Computed values

Formula; Symmetry; Method; Remark; Result
Cd2Zn3Te2O3; P1; DFT-PBEsol; doubtful: the gap is so narrow that the bands may be crossed or inverted; calculated bandgap energy 0.02 eV
Fe7 Ni3; C2/m; EAM (force field); -; K_0 187 GPa
Al2 La1 Lu1 O6; Imm2; MACE-MPA-0 (machine-learned potential); without LO-TO splitting; highest-frequency Γ mode without LO–TO splitting 730 cm-1
Co3 Ta4; P6/mmm; DFT-PBEsol; -; atomic volume 14.1 Å³ per atom